Relaxed structures from a DFT study of interstitial Ag at the Te core of the Frank partial of interstitial type in CdTe (F-43m)

They can include metastable forms and reference structures, such as a clean host or a free molecule. Learned potentials proposed many of the starting structures, and made any amorphous part.

The defect in the dipole's cell (AgCd312Te312, charge +1), relaxed in r2SCAN:
625
Lattice="24.1519 -24.6526 0.0031 23.9229 24.6526 -0.1369 0 0 18.5481" pbc="T T T"
Te 33.359 -8.485 -0.061
Te 22.626 -0.454 -0.063
Cd 41.64 2.28 -0.072
Te 25.323 3.309 -0.064
Te 33.549 3.318 -0.068
Cd 28.048 4.231 -0.059
Cd 19.753 4.262 -0.053
Cd 35.856 5.058 -0.064
Te 19.874 7.141 -0.075
Te 28.047 7.088 -0.088
Cd 22.602 8.015 -0.082
Cd 30.725 8.105 -0.107
Te 11.854 8.556 -0.056
Te 30.762 10.981 -0.116
Te 14.635 11.65 -0.054
Cd 25.373 11.793 -0.105
Cd 17.415 12.194 -0.079
Cd 28.076 15.626 -0.122
Te 28.073 18.465 -0.121
Te 25.292 -19.405 -0.012
Cd 27.925 -18.433 -0.003
Te 27.927 -15.616 -0.023
Cd 30.617 -14.772 -0.02
Cd 22.633 -14.658 -0.02
Te 14.681 -12.514 -0.002
Te 30.631 -11.955 -0.045
Te 22.636 -11.824 -0.03
Cd 25.305 -10.852 -0.036
Te 9.506 -9.485 0.008
Cd 12.042 -8.148 0.013
Te 25.345 -8.012 -0.043
Cd 36.138 -7.945 -0.028
Cd 28.05 -7.115 -0.047
Te 12.218 -5.313 0.021
Cd 6.757 -5.107 0.038
Te 36.085 -5.07 0.017
Te 28.109 -4.265 -0.044
Cd 30.851 -3.433 -0.038
Cd 22.64 -3.312 -0.048
Te 6.689 -2.282 0.025
Cd 4.032 -1.367 0.015
Te 30.868 -0.546 -0.003
Cd 17.031 0.33 -0.03
Cd 33.594 0.353 -0.016
Cd 25.351 0.456 -0.043
Te 17.022 3.338 -0.013
Cd 14.689 8.787 -0.044
Cd 25.487 -22.227 0.053
Te 3.983 1.449 0.114
Cd 11.795 5.807 0.279
Cd 37.724 1.993 1.071
Cd 40.484 -1.372 2.033
Te 43.104 -2.342 2.137
Cd 13.439 -0.917 2.131
Te 40.236 -5.803 2.187
Cd 42.986 -5.146 2.181
Te 16.006 -4.661 2.231
Cd 7.971 -1.13 2.211
Te 40.32 1.411 2.228
Cd 45.527 2.396 2.173
Te 21.191 3.335 2.249
Te 12.84 4.092 2.19
Cd 32.146 4.279 2.246
Te 37.392 4.524 2.236
Cd 15.613 4.604 2.201
Cd 39.95 5.776 2.158
Te 23.97 7.081 2.238
Te 32.106 7.183 2.211
Te 15.846 7.516 2.25
Cd 26.678 8.019 2.231
Cd 18.602 8.227 2.24
Cd 34.562 8.684 2.161
Te 26.729 10.869 2.215
Te 18.651 11.081 2.236
Te 34.688 11.533 2.185
Cd 21.381 11.87 2.223
Cd 29.396 11.889 2.203
Te 21.413 14.704 2.205
Te 29.451 14.745 2.196
Cd 24.104 15.602 2.2
Cd 16.089 16.038 2.216
Cd 32.034 15.954 2.19
Te 24.106 18.433 2.186
Cd 26.754 19.418 2.197
Cd 24.115 23.234 2.178
Te 21.392 -19.442 2.309
Cd 24.015 -18.426 2.31
Te 16.003 -16.058 2.31
Te 31.926 -15.767 2.284
Te 23.964 -15.599 2.299
Cd 18.598 -14.891 2.298
Cd 26.62 -14.637 2.294
Te 34.685 -12.306 2.26
Te 18.646 -12.055 2.291
Te 26.636 -11.808 2.284
Cd 13.287 -11.75 2.322
Cd 21.262 -10.926 2.286
Cd 29.338 -10.942 2.276
Te 37.431 -9.038 2.287
Te 13.429 -8.904 2.341
Te 21.31 -8.077 2.277
Te 29.368 -8.106 2.274
Cd 15.943 -7.527 2.272
Cd 32.117 -7.362 2.261
Cd 23.983 -7.083 2.274
Te 8.212 -5.863 2.327
Cd 10.765 -4.578 2.303
Te 32.147 -4.495 2.283
Te 24.031 -4.233 2.264
Cd 18.573 -3.397 2.277
Cd 26.742 -3.321 2.274
Te 2.832 -2.398 2.346
Te 34.902 -0.881 2.347
Te 18.538 -0.509 2.254
Te 26.761 -0.466 2.272
Cd 29.489 0.432 2.311
Cd 21.24 0.475 2.254
Te 8.269 1.647 2.271
Cd 5.517 2.407 2.308
Te 29.447 3.297 2.261
Cd 23.93 4.231 2.255
Te 5.065 5.206 2.295
Cd 7.715 6.071 2.302
Cd 10.516 9.539 2.252
Cd 13.347 12.754 2.266
Te 24.244 -23.249 2.35
Cd 34.93 -3.819 2.354
Te 10.765 -1.741 2.472
Cd 37.07 0.03 4.014
Cd 11.835 5.689 4.247
Te 39.042 -2.048 4.361
Cd 38.912 -4.834 4.507
Cd 44.376 -1.417 4.464
Te 44.274 1.391 4.474
Te 17.017 3.375 4.489
Cd 19.771 4.272 4.549
Te 41.381 5.084 4.484
Te 35.96 7.917 4.48
Cd 30.728 8.106 4.531
Te 11.853 8.466 4.525
Cd 14.676 8.774 4.544
Cd 38.486 9.276 4.495
Te 22.684 10.87 4.543
Te 30.763 10.981 4.522
Cd 25.38 11.803 4.534
Cd 17.403 12.183 4.549
Cd 33.296 12.318 4.506
Te 25.428 14.646 4.519
Te 17.379 15.009 4.536
Cd 28.089 15.645 4.513
Cd 20.124 15.71 4.523
Te 20.124 18.525 4.499
Te 28.11 18.489 4.504
Cd 22.805 19.413 4.502
Te 22.851 22.239 4.487
Cd 25.603 -22.245 4.607
Te 25.312 -19.423 4.617
Cd 20.068 -18.516 4.624
Cd 27.942 -18.449 4.611
Te 19.997 -15.702 4.618
Te 27.929 -15.629 4.605
Cd 30.617 -14.781 4.59
Cd 22.627 -14.652 4.611
Te 14.692 -12.531 4.63
Te 30.629 -11.962 4.594
Te 22.63 -11.819 4.607
Cd 33.381 -11.302 4.589
Cd 17.245 -11.239 4.605
Cd 25.3 -10.848 4.598
Te 9.502 -9.488 4.648
Te 33.356 -8.465 4.592
Te 17.343 -8.385 4.582
Te 25.342 -8.008 4.595
Cd 36.139 -7.942 4.612
Cd 19.937 -7.182 4.597
Cd 28.049 -7.112 4.593
Cd 6.793 -5.058 4.622
Te 19.98 -4.316 4.579
Te 28.107 -4.262 4.596
Cd 14.666 -3.945 4.609
Cd 30.851 -3.434 4.603
Cd 22.658 -3.312 4.583
Te 6.821 -2.216 4.574
Cd 4.12 -1.376 4.638
Te 14.671 -1.046 4.614
Te 22.655 -0.455 4.563
Te 30.865 -0.546 4.638
Cd 17.174 0.447 4.567
Cd 33.592 0.352 4.627
Cd 25.376 0.459 4.589
Te 4.12 1.448 4.593
Cd 41.622 2.284 4.569
Te 25.334 3.312 4.573
Te 33.548 3.317 4.571
Cd 28.057 4.234 4.578
Cd 35.853 5.058 4.576
Te 9.064 5.172 4.61
Te 19.878 7.147 4.56
Te 28.051 7.09 4.55
Cd 22.608 8.021 4.557
Te 14.623 11.633 4.583
Cd 12.028 -8.138 4.661
Te 12.129 -5.287 4.692
Te 36.086 -5.067 4.659
Cd 9.419 2.394 4.795
Ag 10.689 -1.715 5.114
Te 12.219 2.036 5.568
Cd 37.718 1.995 5.69
Cd 40.481 -1.373 6.677
Te 12.961 4.475 6.697
Te 40.229 -5.814 6.826
Cd 42.978 -5.152 6.82
Te 43.1 -2.346 6.781
Cd 12.945 -0.404 6.848
Cd 45.548 2.391 6.763
Cd 15.904 4.566 6.815
Cd 39.947 5.779 6.797
Cd 34.562 8.678 6.804
Cd 10.52 9.446 6.846
Te 34.686 11.526 6.825
Cd 29.394 11.888 6.84
Te 21.405 14.694 6.842
Te 29.444 14.745 6.835
Cd 24.096 15.597 6.835
Cd 32.022 15.961 6.82
Te 24.109 18.43 6.817
Cd 26.76 19.414 6.813
Cd 24.131 23.235 6.789
Te 24.269 -23.246 6.89
Te 21.391 -19.447 6.935
Te 29.206 -19.438 6.937
Cd 24.01 -18.426 6.921
Te 31.912 -15.766 6.915
Te 23.962 -15.6 6.925
Cd 18.594 -14.887 6.934
Cd 26.617 -14.637 6.912
Te 34.686 -12.381 6.891
Te 18.638 -12.05 6.93
Cd 13.292 -11.778 6.949
Te 26.632 -11.808 6.916
Cd 21.257 -10.927 6.926
Cd 29.333 -10.942 6.909
Te 37.421 -9.061 6.924
Te 21.306 -8.076 6.92
Te 29.368 -8.106 6.912
Cd 15.976 -7.611 6.926
Cd 32.116 -7.356 6.918
Cd 23.98 -7.082 6.913
Te 16.087 -4.746 6.901
Te 32.149 -4.491 6.926
Te 24.027 -4.23 6.908
Cd 18.622 -3.398 6.901
Cd 26.739 -3.319 6.914
Te 2.851 -2.4 6.937
Cd 7.995 -1.281 6.933
Te 18.604 -0.506 6.857
Te 26.755 -0.464 6.919
Cd 21.299 0.482 6.885
Te 40.308 1.409 6.869
Te 21.193 3.341 6.868
Te 29.446 3.297 6.902
Cd 23.935 4.235 6.887
Cd 32.146 4.277 6.887
Te 37.392 4.519 6.873
Cd 7.708 6.087 6.891
Te 23.971 7.084 6.878
Te 32.105 7.18 6.851
Te 15.814 7.479 6.875
Cd 26.68 8.02 6.869
Cd 18.59 8.212 6.872
Te 26.727 10.869 6.854
Te 18.632 11.064 6.87
Cd 21.367 11.859 6.859
Cd 13.336 12.733 6.903
Cd 16.078 16.025 6.853
Te 15.999 -16.055 6.955
Te 13.438 -8.934 6.962
Te 8.167 -5.854 6.959
Cd 10.726 -4.604 7.042
Cd 34.933 -3.811 6.994
Te 34.916 -0.872 6.987
Cd 29.484 0.432 6.952
Cd 5.29 2.401 6.973
Te 7.982 1.516 7.058
Te 10.667 -1.835 7.766
Cd 37.069 0.036 8.683
Te 14.759 -1.018 8.939
Te 39.037 -2.055 9.002
Cd 11.659 5.62 9.042
Cd 38.909 -4.842 9.147
Cd 44.398 -1.417 9.094
Te 44.309 1.393 9.085
Te 41.387 5.08 9.115
Te 35.963 7.913 9.122
Cd 38.484 9.285 9.14
Cd 33.289 12.318 9.143
Te 20.126 18.519 9.133
Te 28.061 18.461 9.145
Cd 22.808 19.415 9.133
Te 22.879 22.244 9.111
Cd 25.431 -22.232 9.235
Te 25.275 -19.408 9.25
Cd 27.904 -18.43 9.232
Te 27.913 -15.615 9.236
Cd 30.601 -14.773 9.222
Cd 22.629 -14.658 9.243
Te 30.628 -11.958 9.227
Te 22.63 -11.824 9.242
Cd 33.395 -11.354 9.223
Cd 25.299 -10.85 9.233
Te 33.357 -8.505 9.228
Te 25.34 -8.01 9.231
Cd 36.133 -7.955 9.248
Cd 19.937 -7.175 9.241
Cd 28.045 -7.112 9.228
Te 19.976 -4.307 9.233
Te 28.106 -4.262 9.233
Cd 14.662 -3.932 9.189
Cd 30.848 -3.431 9.242
Cd 22.657 -3.31 9.229
Te 6.707 -2.292 9.242
Te 22.637 -0.45 9.228
Cd 17.26 0.434 9.176
Cd 25.363 0.459 9.238
Te 3.915 1.418 9.224
Cd 41.655 2.282 9.184
Te 25.322 3.311 9.214
Te 33.55 3.316 9.21
Te 17.061 3.363 9.163
Cd 28.048 4.231 9.217
Cd 19.825 4.278 9.194
Cd 35.86 5.051 9.217
Te 19.866 7.148 9.199
Te 28.047 7.088 9.189
Cd 22.602 8.019 9.195
Cd 30.725 8.103 9.169
Te 11.842 8.399 9.155
Cd 14.666 8.73 9.199
Te 22.67 10.865 9.182
Te 30.759 10.979 9.159
Te 14.605 11.59 9.219
Cd 25.368 11.792 9.172
Cd 17.384 12.161 9.188
Te 25.408 14.633 9.158
Te 17.368 14.989 9.172
Cd 28.069 15.621 9.155
Cd 20.113 15.701 9.159
Cd 20.072 -18.514 9.254
Te 19.997 -15.701 9.251
Te 14.68 -12.521 9.282
Cd 17.246 -11.255 9.26
Te 9.487 -9.489 9.28
Te 17.352 -8.402 9.258
Cd 12.049 -8.225 9.301
Te 12.192 -5.382 9.325
Cd 6.744 -5.117 9.281
Te 36.082 -5.079 9.294
Cd 4.038 -1.401 9.29
Te 30.865 -0.545 9.276
Cd 33.592 0.351 9.263
Te 8.941 5.116 9.257
Cd 9.133 2.344 9.502
Cd 37.746 1.984 10.369
Te 11.787 1.93 10.951
Cd 40.491 -1.373 11.305
Cd 13.44 -0.535 11.305
Te 12.961 4.441 11.342
Te 43.111 -2.347 11.408
Cd 45.506 2.391 11.419
Cd 39.961 5.774 11.433
Cd 34.561 8.685 11.439
Cd 24.114 23.232 11.444
Te 31.91 -15.746 11.541
Te 34.688 -12.441 11.531
Cd 29.33 -10.941 11.543
Te 29.365 -8.106 11.546
Cd 32.116 -7.368 11.542
Te 40.231 -5.824 11.461
Cd 42.981 -5.154 11.454
Te 16.032 -4.691 11.536
Te 24.029 -4.233 11.548
Cd 18.586 -3.398 11.547
Te 18.521 -0.502 11.548
Cd 21.235 0.469 11.544
Te 40.356 1.411 11.496
Te 21.175 3.332 11.533
Te 29.444 3.298 11.538
Cd 23.922 4.226 11.533
Cd 32.144 4.279 11.523
Te 37.402 4.522 11.514
Cd 15.933 4.552 11.502
Te 23.963 7.076 11.514
Te 32.106 7.183 11.488
Te 15.795 7.453 11.53
Cd 26.673 8.014 11.506
Cd 18.575 8.198 11.522
Cd 10.547 9.372 11.53
Te 26.725 10.864 11.49
Te 18.616 11.049 11.511
Te 34.684 11.535 11.463
Cd 21.352 11.85 11.5
Cd 29.392 11.887 11.478
Cd 13.327 12.715 11.541
Te 21.391 14.686 11.481
Te 29.446 14.744 11.471
Cd 24.083 15.592 11.476
Cd 16.072 16.014 11.49
Cd 32.026 15.964 11.467
Te 24.092 18.426 11.459
Cd 26.744 19.405 11.467
Te 24.222 -23.25 11.566
Te 21.376 -19.446 11.576
Te 29.155 -19.409 11.566
Cd 23.994 -18.422 11.57
Te 16.008 -16.061 11.589
Te 23.955 -15.597 11.566
Cd 18.603 -14.895 11.577
Cd 26.609 -14.634 11.555
Te 18.647 -12.058 11.578
Cd 13.288 -11.762 11.61
Te 26.629 -11.806 11.552
Cd 21.263 -10.928 11.563
Te 37.416 -9.078 11.559
Te 13.431 -8.916 11.643
Te 21.31 -8.078 11.559
Cd 15.953 -7.557 11.564
Cd 23.982 -7.084 11.552
Te 8.183 -5.851 11.596
Cd 10.76 -4.613 11.626
Te 32.144 -4.501 11.559
Cd 34.927 -3.826 11.629
Cd 26.74 -3.321 11.553
Te 2.831 -2.409 11.617
Cd 7.963 -1.369 11.565
Te 34.899 -0.887 11.624
Te 26.755 -0.466 11.558
Cd 29.483 0.434 11.589
Te 7.641 1.411 11.645
Cd 5.017 2.437 11.584
Cd 7.66 6.122 11.578
Te 10.79 -1.751 11.705
Cd 37.067 0.026 13.29
Te 39.045 -2.051 13.63
Cd 44.38 -1.414 13.734
Cd 33.398 -11.347 13.84
Cd 38.911 -4.837 13.777
Cd 14.646 -3.835 13.85
Te 14.525 -0.983 13.832
Te 44.307 1.395 13.758
Cd 41.652 2.281 13.843
Te 33.551 3.317 13.844
Te 41.386 5.08 13.761
Te 19.858 7.134 13.839
Te 28.048 7.088 13.824
Te 35.962 7.917 13.756
Cd 22.593 8.009 13.831
Cd 30.725 8.108 13.805
Te 11.816 8.227 13.822
Cd 38.491 9.273 13.774
Te 22.67 10.858 13.815
Te 30.763 10.984 13.796
Cd 25.366 11.789 13.807
Cd 17.362 12.145 13.83
Cd 33.292 12.334 13.781
Te 25.411 14.632 13.792
Te 17.357 14.976 13.81
Cd 28.072 15.622 13.791
Cd 20.101 15.695 13.798
Te 20.118 18.514 13.772
Te 28.074 18.462 13.784
Cd 22.798 19.412 13.778
Te 22.858 22.242 13.76
Cd 25.397 -22.239 13.911
Te 25.266 -19.412 13.893
Cd 20.072 -18.518 13.903
Cd 27.891 -18.426 13.894
Te 20.002 -15.704 13.897
Te 27.91 -15.611 13.875
Cd 30.597 -14.767 13.858
Cd 22.632 -14.655 13.891
Te 14.697 -12.534 13.916
Te 30.629 -11.952 13.858
Te 22.632 -11.822 13.884
Cd 17.247 -11.231 13.893
Cd 25.302 -10.852 13.875
Te 9.498 -9.47 13.924
Te 33.359 -8.5 13.854
Te 17.34 -8.378 13.886
Cd 12.017 -8.097 13.944
Te 25.342 -8.012 13.871
Cd 36.136 -7.954 13.882
Cd 19.933 -7.173 13.877
Cd 28.047 -7.115 13.867
Cd 6.764 -5.125 13.93
Te 36.086 -5.078 13.929
Te 19.969 -4.307 13.864
Te 28.106 -4.265 13.872
Cd 30.848 -3.433 13.875
Cd 22.648 -3.312 13.864
Te 6.774 -2.3 13.932
Cd 4.102 -1.399 13.928
Te 22.629 -0.453 13.86
Te 30.862 -0.547 13.912
Cd 17.084 0.377 13.874
Cd 33.587 0.352 13.899
Cd 25.354 0.457 13.871
Te 3.88 1.417 13.933
Te 17 3.347 13.863
Te 25.32 3.309 13.853
Cd 28.046 4.231 13.854
Cd 19.769 4.258 13.855
Te 8.887 5.109 13.885
Cd 35.859 5.058 13.852
Cd 11.674 5.359 13.851
Cd 14.611 8.709 13.861
Te 14.583 11.568 13.857
Te 12.126 -5.249 13.997
Cd 8.811 2.294 14.004
Te 11.607 1.858 14.092
Cd 11.517 -1.003 14.307
Cd 37.736 1.991 14.96
Cd 40.485 -1.372 15.944
Te 34.69 -12.415 16.148
Te 40.23 -5.814 16.096
Cd 42.98 -5.149 16.093
Te 43.105 -2.344 16.052
Te 40.326 1.41 16.138
Cd 45.53 2.39 16.086
Te 37.398 4.514 16.147
Cd 39.952 5.775 16.075
Te 23.965 7.076 16.148
Te 32.105 7.183 16.123
Cd 26.674 8.014 16.141
Cd 34.559 8.687 16.074
Cd 10.537 9.396 16.101
Te 26.726 10.864 16.124
Te 18.633 11.07 16.147
Te 34.686 11.536 16.094
Cd 21.368 11.861 16.134
Cd 29.393 11.887 16.114
Te 21.403 14.696 16.114
Te 29.447 14.743 16.109
Cd 24.094 15.599 16.11
Cd 16.077 16.024 16.126
Cd 32.026 15.967 16.109
Te 24.103 18.431 16.095
Cd 26.756 19.412 16.107
Cd 24.117 23.239 16.073
Te 21.385 -19.448 16.221
Te 29.179 -19.396 16.211
Cd 24.001 -18.422 16.219
Te 16.006 -16.059 16.231
Te 31.904 -15.715 16.181
Te 23.965 -15.597 16.209
Cd 18.599 -14.888 16.213
Cd 26.622 -14.638 16.207
Te 18.644 -12.05 16.211
Cd 13.288 -11.753 16.222
Te 26.635 -11.809 16.193
Cd 21.261 -10.925 16.203
Cd 29.337 -10.946 16.183
Te 37.42 -9.063 16.195
Te 13.433 -8.91 16.235
Te 21.307 -8.075 16.195
Te 29.37 -8.109 16.183
Cd 15.95 -7.537 16.204
Cd 32.119 -7.361 16.171
Cd 23.98 -7.083 16.188
Te 16.031 -4.678 16.171
Te 32.15 -4.495 16.192
Te 24.023 -4.233 16.184
Cd 18.58 -3.383 16.176
Cd 26.735 -3.322 16.189
Te 2.834 -2.402 16.236
Te 18.516 -0.5 16.181
Te 26.751 -0.467 16.191
Cd 29.48 0.432 16.225
Cd 21.218 0.469 16.169
Te 21.168 3.333 16.173
Te 29.445 3.297 16.173
Cd 23.912 4.225 16.168
Cd 32.144 4.279 16.157
Cd 15.896 4.566 16.234
Cd 7.684 6.151 16.206
Te 15.819 7.494 16.175
Cd 18.592 8.22 16.162
Cd 13.332 12.731 16.18
Te 24.249 -23.243 16.271
Te 8.176 -5.851 16.26
Cd 10.691 -4.482 16.333
Cd 34.932 -3.816 16.262
Cd 8.066 -1.406 16.265
Te 34.912 -0.877 16.253
Te 7.648 1.398 16.338
Cd 5.045 2.45 16.27
Te 12.965 4.663 16.387
Te 10.767 -1.702 16.828
Te 12.014 2.102 16.959
Cd 37.068 0.033 17.939
Te 14.496 -0.869 18.184
Te 39.04 -2.049 18.27
Cd 9.36 2.495 18.251
Cd 38.911 -4.836 18.416
Cd 14.65 -3.708 18.449
Cd 44.393 -1.415 18.372
Te 44.295 1.393 18.401
Te 41.387 5.079 18.397
Te 35.963 7.918 18.389
Cd 38.484 9.292 18.408
Cd 33.294 12.323 18.416
Te 25.415 14.635 18.428
Te 17.385 15.019 18.446
Cd 20.131 15.717 18.434
Te 20.132 18.532 18.408
Cd 22.814 19.421 18.414
Te 22.872 22.248 18.398
Cd 20.073 -18.516 18.541
Te 20.002 -15.703 18.53
Cd 33.393 -11.331 18.457
Cd 17.241 -11.233 18.527
Te 17.341 -8.38 18.517
Cd 19.931 -7.166 18.511
Te 19.959 -4.302 18.501
Te 9.036 5.251 18.5
Te 22.678 10.864 18.451
